## IrNiGe2 (P21/m), (010) surface, 3.6 Å film
PW91 results
work function: 4.7 eV

## Co1 Ti1 (Pm-3m), (110) facet, 12.5 Å thick film
RPBE results
remark: doubtful
work function: 3.6 eV

## IrPd3 (P21/m), (010) surface, 3.9 Å film
DFT-PBEsol results
work function: 5.3 eV

## FeCoB2 (Pmc21), (010) surface, 3.9 Å film
DFT-PBEsol results
work function: 4.8 eV